First-principles data

According to r²SCAN, LaNbO4 (space group Cmc2_1) has a lowest optical phonon at the zone centre (negative if imaginary) of 20.19 cm⁻¹, a mean electronic relative permittivity of 5.006 and a long-wavelength refractive index (mean over directions) of 2.237. When LaNbO4 (C2/c) is measured, the refractive index is 2.105 (at 589 nm, middle principal value). According to PET-OMAD-S (machine-learned potential), Ge6SiC (space group P3m1) (+0.75% isotropic strain within the (0001) plane) has a lowest optical phonon at the zone centre (negative if imaginary) of 48.24 cm⁻¹. According to MACE-MPA-0 (machine-learned potential), YPd (space group Cmcm) has a lowest optical phonon at the zone centre (negative if imaginary) of 87.76 cm⁻¹. At the MACE-MPA-0 (machine-learned potential) level, MnFe2Co3 (space group P4/mmm) (-2.4% biaxial strain in the (110) plane) shows a lowest optical phonon at the zone centre (negative if imaginary) of 142.8 cm⁻¹. At the r²SCAN level, Y6P3TeS2 (space group C2/m) (+2.25% shear strain between [100] and [010]) shows a lowest optical phonon at the zone centre (negative if imaginary) of 98.28 cm⁻¹. At the LDA level, AlVO4 (space group F-43m) (+1% isotropic strain within the (001) plane) shows a lowest optical phonon at the zone centre (negative if imaginary) of -35.11 cm⁻¹. According to PBEsol, Ta3In (space group P4/mmm) has a lowest optical phonon at the zone centre (negative if imaginary) of 110.4 cm⁻¹, a resistivity from phonons at 300 K (in the basal plane) of 22.25 μΩ cm, a resistivity from phonons at 300 K (along c) of 42.97 μΩ cm, an electron-phonon coupling constant λ of 0.304 and an electrons' mean free path at 300 K of 6.554 nm. At the r²SCAN level, MgCd3SeTe3 (space group R3m) shows a lowest optical phonon at the zone centre (negative if imaginary) of 24.74 cm⁻¹. According to SevenNet-0 (machine-learned potential), Zr7Cr (space group Cmmm) (constrained to the Ta7Cr lattice) has a lowest optical phonon at the zone centre (negative if imaginary) of 63.47 cm⁻¹. At the SevenNet-0 (machine-learned potential) level, Ca2Rh3Pt2B4 (space group Fmmm) shows a lowest optical phonon at the zone centre (negative if imaginary) of 75.28 cm⁻¹. According to PBEsol, Co3Al2B2 (space group Cmmm) has a lowest optical phonon at the zone centre (negative if imaginary) of 120.0 cm⁻¹. At the PBEsol level, HfMn2Pt9 (space group P-3m1) shows a lowest optical phonon at the zone centre (negative if imaginary) of 79.50 cm⁻¹. According to r²SCAN, Cs3Ag3As2 (space group R-3m) (constrained to the Cs3Ag3P2 lattice) has a lowest optical phonon at the zone centre (negative if imaginary) of 44.64 cm⁻¹, a mean electronic relative permittivity of 6.517 and a long-wavelength refractive index (mean over directions) of 2.553. According to PBEsol, Y2IrSi2 (space group P4/mbm) has a lowest optical phonon at the zone centre (negative if imaginary) of 27.84 cm⁻¹. According to rev-vdW-DF2, Ag3Cu (space group Pm-3m) has a lowest optical phonon at the zone centre (negative if imaginary) of 110.1 cm⁻¹. At the optB86b-vdW level, MgAt2 (space group P4_2/nmc) shows a lowest optical phonon at the zone centre (negative if imaginary) of 20.74 cm⁻¹.